DFT-r2SCAN predicts that SrAgO2 [C2/m] (+2.4% uniaxial strain along [001]) has a distance from silver to the furthest atom in its first coordination sphere of 2.094 Å and an average Poisson strain of -0.650 %. DFT-HSE06 predicts that ordered AgGaS<sub>1.5</sub>Te<sub>0.5</sub> [#5] ((010) biaxial strain, ε = -1.5%) has a distance from silver to the furthest atom in its first coordination sphere of 2.773 Å and a perpendicular strain ε<sub>⊥</sub> along the (010) normal of 1.938 %. DFT-r2SCAN predicts that Cu2Au2Ag [C2/c] (+0.75% biaxial strain in the (001) plane) has a distance from silver to the furthest atom in its first coordination sphere of 2.882 Å and a perpendicular strain ε<sub>⊥</sub> along the (001) normal of -0.859 %. DFT-r2SCAN gives Ag2ScGaSSe3 [P1] a distance from silver to the furthest atom in its first coordination sphere of 2.704 Å.